DFT results

We ran DFT-r2SCAN on Al on Si's site next to P on C's site in 4H-SiC (P63mc) (in its lowest form at each charge) (remark: not checked against measurements) and found that its lowest principal value of the elastic dipole (positive if it expands the crystal) (charge 0) is 18.1 eV, its middle principal value of the elastic dipole (positive if it expands the crystal) (charge 0) is 22.4 eV and its highest principal value of the elastic dipole (positive if it expands the crystal) (charge 0) is 22.4 eV.